According to PBEsol, Bi$_2$SbTe$_3$ (P$\bar{3}$m1) ((0001) in-plane biaxial strain of -2.4%, no out-of-plane cell relaxation) has a calculated VBM–CBM gap of 0.0 eV.

According to SCAN, Ga$_5$AsSb$_4$ (P4/mmm) has a calculated VBM–CBM gap of 0.0 eV. In experiments on GaAs0.2Sb0.8 (alloy, F-43m), the band gap is 0.68 eV (polycrystal, 300 K, optical).

According to HSE06@PBE, Al$_5$GaAs$_6$ (P31m) has a calculated VBM–CBM gap of 2.0 eV.

At the HSE06 level, CdHgTe$_2$ (P$\bar{4}$m2) (+2% [100] uniaxial strain) shows a calculated VBM–CBM gap of 0.5 eV.

According to PBEsol, Pb2HfTiO6 (Pmm2) (+1% uniaxial strain along [010]) has a calculated VBM–CBM gap of 2.3 eV.

At the HSE06 level, wurtzite SiGe (P63mc) shows a calculated VBM–CBM gap of 1.0 eV. As measured, Si0.5Ge0.5 (alloy, amorphous) has an optical gap of 1.45 eV (film, hydrogenated a-Si,Ge:H, about 50 at.% Ge, glow discharge, Tauc plot).

According to PBEsol, a sheet of MoReS4 (-3% biaxial strain in its plane) has a calculated VBM–CBM gap of 0.0 eV.

At the HSE06@PBE level, HgBr (I4/mmm) (+1.6% [100] uniaxial strain) shows a calculated VBM–CBM gap of 2.7 eV.